DFT results

## hexagonal lanthanum oxide (space group No. 164), chromium substituting for lanthanum (CrLa), charge +1, spin 1, about C3v symmetry, nucleus: La with 7 O at 2.36 to 2.67 Å, 3.98 Å from the atom with the most spin, mean of 6 alike
r2SCAN on HSE06 geometries results
remark: hardly checked against measurements for such a metal; the isotropic part lacks core polarization
¹³⁹La Fermi contact hyperfine coupling: -1.33 MHz
axial component T of the ¹³⁹La A-tensor (A∥ = a_iso + 2T): -0.35 MHz